First-principles data

Within HSE06, an atomically thin sheet of Cu2MoSe4 is found to have an ionization potential of 5.88 eV. the KSbF6 (001) surface (space group #225) (film thickness 13.6 Å) was studied in r2SCAN, where its calculated band-gap energy equals 6.13 eV. the Zr3W3N4 (100) surface (space group #5) (film thickness 3.9 Å) was studied in HSE06 (remark: doubtful: it includes the strain energy of another functional's geometry), where its surface energy γ equals 2.22 J m-2. Substitutional Cl on the O site (Cl_{O}) (site 2 of 2) in TiSn2O6 (space group #136) (1 out of 24) was studied in r²SCAN+D3(BJ)-ATM, where its energy of substitution equals 3.79 eV. Substitutional Sb on the Te site (Sb_{Te}) (next to 3 Ti) in TiPtTe4 (space group #164) (1 out of 16) was studied in HSE06+D3(BJ), where its energy of substitution equals 0.86 eV. WNi2Cu (space group #123) was studied in r2SCAN, where its a-axis lattice constant equals 2.653 Å, its c equals 6.852 Å, its volumetric mass density equals 12.56 g/cc, its avg. NN distance rNN equals 2.509 Å and its closest atom–atom distance equals 2.478 Å. Within r²SCAN+D3(BJ), ordered In0.5Ga0.5S (space group #12) is found to have a hole conductivity effective mass (directional harmonic mean) of 0.407 m0, a Hill-averaged shear modulus GH of 17.93 GPa, an E_VRH of 45.65 GPa and a mixing energy relative to GaS and InS in the R-3m structure of 16.63 meV/atom. the Cs2K2HgSb2 (11-20) surface (space group #166) (film thickness 15.2 Å) was studied in r²SCAN+SOC (remark: doubtful: it includes the strain energy of another functional's geometry), where its surface energy γ equals 0.22 J m-2. CoPTe (space group #61) was studied in PBEsol, where its θD^el equals 474.4 K. Within r²SCAN+SOC, Au5Cu3 (space group #123) is found to have a near-Fermi-level density of states (DOS, window half-width ≈ 0.4 eV) of 0.293 states/eV per atom. Ti8Si (space group #139) was studied in PET-OMat-S (machine-learned potential) (remark: without LO-TO splitting), where its maximum zone-center phonon frequency (no LO-TO splitting) equals 295 cm-1. Substitutional Ti on the Ag site (Ti_{Ag}) in L12 Pt3Ag (1 out of 8) was studied in AM05, where its near-Fermi-level density of states (DOS, window half-width ≈ 0.4 eV) equals 0.880 states/eV per atom. the Hf4GaSnN2 (11-20) surface (space group #187) (film thickness 8.0 Å) was studied in r2SCAN, where its work function Φ equals 3.46 eV. Within r2SCAN, the Mg4GaSn (101) surface (space group #123) (film thickness 11.4 Å) (remark: doubtful) is found to have a near-Fermi-level density of states (DOS, window half-width ≈ 0.2 eV) of 0.472 states/eV per atom. the IrCo (10-11) surface (space group #166) (film thickness 9.1 Å) was studied in PBEsol, where its avg. NN distance rNN equals 2.464 Å, its slab thickness between the outermost nuclei equals 8.330 Å and its closest atom–atom distance equals 2.393 Å. body-centered cubic Na was studied in PBEsol, where its near-Fermi-level density of states (DOS, window half-width ≈ 0.2 eV) equals 0.457 states/eV per atom and its average Fermi velocity equals 10.70 10⁵ m/s. Within r2SCAN, the Sr2PdAuIn4 (010) surface (space group #38) (film thickness 11.4 Å) is found to have a work function Φ of 3.56 eV. Within PBEsol, La4Cs4Se3STe4 (space group #160) is found to have a bulk modulus B0 of 31 GPa. Within HISS, PdPt3Ni6 (space group Pm) is found to have a near-Fermi-level density of states (DOS, window half-width ≈ 0.4 eV) of 0.259 states/eV per atom, a degree of spin polarisation around EF of -23.34 % and a maximum atom-resolved spin moment of 1.345 μB. Cd4ZnSeTe4 (space group #160) was studied in PBEsol, where its electron band mass equals 0.05 m0. Substitutional S on the Se site (S_{Se}) (site 3 of 4) in HfZr2TaSe8 (space group #10) (1 out of 16) was studied in r²SCAN+rVV10, where its energy of substitution equals -0.42 eV. Neutral Zn on the Cu site (Zn_{Cu}) (site 2 of 3) in Ca2Cu4ZnGe3 (space group #115) (30 atoms per supercell, pure elements as reference) was studied in r2SCAN (remark: doubtful: it includes the strain energy of another functional's geometry), where its formation energy E_f equals -0.08 eV. the RuRh2NiAl4 (110) surface (space group #99) (film thickness 4.2 Å) was studied in HSE06 (remark: doubtful: it includes the strain energy of another functional's geometry), where its surface energy γ equals 2.30 J m-2. Within AM05, substitutional Mo on the Mn site (Mo_{Mn}) in MnGa2 (space group #123) (with 25% molybdenum) is found to have a near-Fermi-level density of states (DOS, window half-width ≈ 0.4 eV) of 0.559 states/eV per atom, a degree of spin polarisation around EF of 2.38 %, a net spin magnetization integrated over the cell of 5.261 μB and a maximum atom-resolved spin moment of 2.598 μB. Within PBEsol, the FePd3Cu (110) surface (space group #63) (film thickness 7.6 Å) is found to have a surface energy γ of 2.10 J m-2. Within PBEsol, SrPd2AsP3 (space group #44) is found to have a V/N of 19.8 Å^3/atom. the GdMn2Si2 (100) surface (space group #139) (film thickness 3.9 Å) was studied in PBEsol, where its magnetic moment per atom equals 2.53 μB per atom. Within MACE-MPA-0 (machine-learned potential), Y4Zr2As5P (space group #8) is found to have a Hill-averaged shear modulus GH of 59.78 GPa, an E_VRH of 147.2 GPa, a Γ-point frequency of the computational cell's topmost phonon branch of 280.0 cm-1, a Hill-averaged Poisson ratio of 0.231, a longitudinal sound speed in the polycrystalline material of 5.451 km/s and a polycrystalline transverse sound velocity of 3.224 km/s. Substitutional Zn on the Ag site (Zn_{Ag}) (site 1 of 2) in Ag2TlAlS4 (space group #82) (1 out of 8) was studied in PBEsol, where its energy of substitution equals -0.69 eV. The (001) surface of Ti6MoCo5 (space group Immm) (6.3 Å film) was studied in EAM (force field), where its surface energy γ equals 1.63 J m-2. Within RS-DDH, substitutional Nb on the Ni site (Nb_{Ni}) in BaNiO3 (space group #186) (1 out of 6) is found to have a net spin magnetization integrated over the cell of 1 μB and a maximum atom-resolved spin moment of 1.057 μB. Within PET-OMat-S (machine-learned potential), RuCo3NiAg3 (space group #1) is found to have a V/N of 13.9 Å^3/atom.